When monoclinic CuGeSiP3 (#9) (temperature: 300, doping: 20) is calculated with a constant relaxation time in r2SCAN with spin-orbit coupling, the thermopower at 300 K for electron doping of 10²⁰ cm⁻³ within the constant scattering time approximation is -108 uV/K and the thermopower at 300 K for hole doping of 10²⁰ cm⁻³ within the constant scattering time approximation is 138 uV/K.
When Cr2Se2S (C2/m) is calculated with DFT-HSE06, the theoretical minimum direct band gap is 0.68 eV.